binary-encounter-Bethe (BEB) theory on G0W0 levels//ωB97X-D3(BJ) gives gaseous BPhCl2 (name: dichloro(phenyl)borane) (remark: not checked against measurements) a total electron ionization cross section at 70 eV of 22.1 Å², a total electron ionization cross section at 100 eV of 21.3 Å², a total electron ionization cross section at 200 eV of 16.6 Å², a total electron ionization cross section at 500 eV of 9.63 Å² and a total electron ionization cross section at 1000 eV of 5.80 Å².

binary-encounter-Bethe (BEB) theory on G0W0 levels//ωB97X-D3(BJ) predicts that gaseous RhO2 (name: rhodium dioxide) (remark: not checked against measurements) has a total electron ionization cross section at 70 eV of 7.95 Å², a total electron ionization cross section at 100 eV of 8.12 Å², a total electron ionization cross section at 200 eV of 7.01 Å², a total electron ionization cross section at 500 eV of 4.42 Å² and a total electron ionization cross section at 1000 eV of 2.76 Å².

binary-encounter-Bethe (BEB) theory on G0W0 levels//ωB97X-D3(BJ) predicts that gaseous ZrF2(NMe2)2 (name: bis(dimethylamido)difluorozirconium) (remark: not checked against measurements) has a total electron ionization cross section at 70 eV of 23.1 Å², a total electron ionization cross section at 100 eV of 23.0 Å², a total electron ionization cross section at 200 eV of 19.0 Å², a total electron ionization cross section at 500 eV of 11.5 Å² and a total electron ionization cross section at 1000 eV of 7.03 Å².

binary-encounter-Bethe (BEB) theory on Hartree-Fock orbitals with an ωB97M-V threshold predicts that gaseous MoCl5(NiPr2) (name: pentachloro(diisopropylamido)molybdenum) (remark: not checked against measurements; its ionization threshold is unsure; spin-contaminated) has a total electron ionization cross section at 70 eV of 35.3 Å², a total electron ionization cross section at 100 eV of 34.5 Å², a total electron ionization cross section at 200 eV of 27.4 Å², a total electron ionization cross section at 500 eV of 16.0 Å² and a total electron ionization cross section at 1000 eV of 9.71 Å².

binary-encounter-Bethe (BEB) theory on G0W0 levels//ωB97X-D3(BJ) gives gaseous Sc(tBu)Cl2 (name: (tert-butyl)dichloroscandium) (remark: not checked against measurements) a total electron ionization cross section at 70 eV of 22.4 Å², a total electron ionization cross section at 100 eV of 21.6 Å², a total electron ionization cross section at 200 eV of 16.8 Å², a total electron ionization cross section at 500 eV of 9.72 Å² and a total electron ionization cross section at 1000 eV of 5.85 Å².

binary-encounter-Bethe (BEB) theory on G0W0 levels//ωB97X-D3(BJ) predicts that gaseous Ni(CO)3(N2) (name: tricarbonyl(dinitrogen)nickel) (remark: not checked against measurements) has a total electron ionization cross section at 70 eV of 15.2 Å², a total electron ionization cross section at 100 eV of 15.9 Å², a total electron ionization cross section at 200 eV of 14.3 Å², a total electron ionization cross section at 500 eV of 9.42 Å² and a total electron ionization cross section at 1000 eV of 6.02 Å².

binary-encounter-Bethe (BEB) theory on G0W0 levels//ωB97X-D3(BJ) gives gaseous GeMe3(NH2) (name: aminotrimethylgermane) (remark: not checked against measurements) a total electron ionization cross section at 70 eV of 16.3 Å², a total electron ionization cross section at 100 eV of 15.6 Å², a total electron ionization cross section at 200 eV of 12.1 Å², a total electron ionization cross section at 500 eV of 6.97 Å² and a total electron ionization cross section at 1000 eV of 4.19 Å².

binary-encounter-Bethe (BEB) theory on G0W0 levels//ωB97X-D3(BJ) gives gaseous CH2I2 (name: diiodomethane) (remark: not checked against measurements) a total electron ionization cross section at 70 eV of 13.7 Å², a total electron ionization cross section at 100 eV of 12.5 Å², a total electron ionization cross section at 200 eV of 9.15 Å², a total electron ionization cross section at 500 eV of 5.04 Å² and a total electron ionization cross section at 1000 eV of 2.97 Å².

binary-encounter-Bethe (BEB) theory on G0W0 levels//ωB97X-D3(BJ) predicts that gaseous In(SH)3 (name: tris(sulfanyl)indium) (remark: not checked against measurements) has a total electron ionization cross section at 70 eV of 16.6 Å², a total electron ionization cross section at 100 eV of 15.7 Å², a total electron ionization cross section at 200 eV of 12.1 Å², a total electron ionization cross section at 500 eV of 7.00 Å² and a total electron ionization cross section at 1000 eV of 4.24 Å².

binary-encounter-Bethe (BEB) theory on G0W0 levels//ωB97X-D3(BJ) gives gaseous MgCp(NCO) (name: (cyclopentadienyl)(isocyanato)magnesium) (remark: not checked against measurements) a total electron ionization cross section at 70 eV of 18.5 Å², a total electron ionization cross section at 100 eV of 18.1 Å², a total electron ionization cross section at 200 eV of 14.5 Å², a total electron ionization cross section at 500 eV of 8.54 Å² and a total electron ionization cross section at 1000 eV of 5.19 Å².

binary-encounter-Bethe (BEB) theory on G0W0 levels//ωB97X-D3(BJ) predicts that gaseous AsCl (name: arsenic monochloride) (remark: not checked against measurements) has a total electron ionization cross section at 70 eV of 7.61 Å², a total electron ionization cross section at 100 eV of 7.06 Å², a total electron ionization cross section at 200 eV of 5.22 Å², a total electron ionization cross section at 500 eV of 2.89 Å² and a total electron ionization cross section at 1000 eV of 1.71 Å².

binary-encounter-Bethe (BEB) theory on G0W0 levels//ωB97X-D3(BJ) gives gaseous Ru(acac)(CO)2 (name: (acetylacetonato)dicarbonylruthenium) (remark: not checked against measurements) a total electron ionization cross section at 70 eV of 27.8 Å², a total electron ionization cross section at 100 eV of 27.7 Å², a total electron ionization cross section at 200 eV of 22.9 Å², a total electron ionization cross section at 500 eV of 13.9 Å² and a total electron ionization cross section at 1000 eV of 8.51 Å².

binary-encounter-Bethe (BEB) theory on G0W0 levels//ωB97X-D3(BJ) predicts that gaseous SeMe(SMe) (name: (methanethiolato)(methyl)selenium) (remark: not checked against measurements) has a total electron ionization cross section at 70 eV of 15.1 Å², a total electron ionization cross section at 100 eV of 14.2 Å², a total electron ionization cross section at 200 eV of 10.7 Å², a total electron ionization cross section at 500 eV of 6.00 Å² and a total electron ionization cross section at 1000 eV of 3.57 Å².

binary-encounter-Bethe (BEB) theory on G0W0 levels//ωB97X-D3(BJ) predicts that gaseous NiH(dmap) (name: (1-dimethylamino-2-propoxo)hydridonickel) (remark: not checked against measurements) has a total electron ionization cross section at 70 eV of 21.2 Å², a total electron ionization cross section at 100 eV of 21.4 Å², a total electron ionization cross section at 200 eV of 18.1 Å², a total electron ionization cross section at 500 eV of 11.3 Å² and a total electron ionization cross section at 1000 eV of 7.04 Å².

binary-encounter-Bethe (BEB) theory on G0W0 levels//ωB97X-D3(BJ) predicts that gaseous RhCl(NH2) (name: amidochlororhodium) (remark: not checked against measurements; a ground state's spin is unsure) has a total electron ionization cross section at 70 eV of 13.1 Å², a total electron ionization cross section at 100 eV of 12.7 Å², a total electron ionization cross section at 200 eV of 10.2 Å², a total electron ionization cross section at 500 eV of 6.08 Å² and a total electron ionization cross section at 1000 eV of 3.70 Å².

binary-encounter-Bethe (BEB) theory on G0W0 levels//ωB97X-D3(BJ) gives gaseous SnH3(SMe) (name: trihydrido(methanethiolato)tin) (remark: not checked against measurements) a total electron ionization cross section at 70 eV of 12.6 Å², a total electron ionization cross section at 100 eV of 11.7 Å², a total electron ionization cross section at 200 eV of 8.68 Å², a total electron ionization cross section at 500 eV of 4.82 Å² and a total electron ionization cross section at 1000 eV of 2.86 Å².